Calculated properties

Formula & Space group & System & Functional & Remark & Isotropic ²⁷Al HFCC [MHz] & Axial hyperfine coupling constant b of ²⁷Al with A∥ = a + 2b [MHz] \\
\hline
wurtzite AlN & P63mc & interstitial N, charge 0, spin 1/2, about Cs symmetry, nucleus: Al with 4 N at 1.84 to 1.88 Å, 2.56 Å from the atom with the most spin, mean of 2 alike & PBEsol on HSE06 geometries & the isotropic part lacks core polarization & 59.4 & 7.53 \\
α-alumina & R$\bar{3}$c, #167 & carbon-oxygen pair (C$_\text{Al}$–O$_\text{i}$), charge +2, spin 1/2, about C1 symmetry, nucleus: Al with 6 O at 1.82 to 2.00 Å, 1.92 Å from the atom with the most spin & r2SCAN on HSE06 geometries & the isotropic part lacks core polarization & -16.8 & 0.80 \\